DFT results

trigonal Cd2PbSTe2 (space group P3m1), (11-20) slab, 9.3 Å film
functional: r²SCAN
E_vac − E_VBM: 5.3 eV

monoclinic Al2GaTe3 (space group C2/m), atomically thin sheet, 2 layers
functional: LDA
E_vac − E_VBM: 4.9 eV